Computed values

Formula & Symmetry & Theory & Electronic DOS in a window of about ±0.4 eV centered on the Fermi energy [states/eV per atom] & Electron spin polarization in an energy window around E$_{F}$ [%] & max. atomic spin moment m$_{s}$ [Bohr magnetons] \\
\hline
rhombohedral SrNi$_{4}$O$_{8}$ & R$\bar{3}$m, no. 166 & mTASK & 0.282 & -7.26 & 1.757 \\